Calculated properties

HSE06 gives CuSe₂ (copper diselenide) (P1) a calculated minimum vertical gap between the valence and conduction bands of 0.68 eV and a calculated band gap including spin-orbit coupling of 0.50 eV. Measurements on CuSe2 (phase not stated) find a band gap of 0 eV (a metal, no gap).
HSE06 predicts that B₁₃O₆S₉ (P321) has a calculated minimum vertical gap between the valence and conduction bands of 4.03 eV.
HSE06 gives Ta₂S₅ (C2/m) a calculated minimum vertical gap between the valence and conduction bands of 1.38 eV and a calculated band gap including spin-orbit coupling of 0.97 eV.
r2SCAN+U gives TiVO₄ (P2₁) a calculated minimum vertical gap between the valence and conduction bands of 1.03 eV.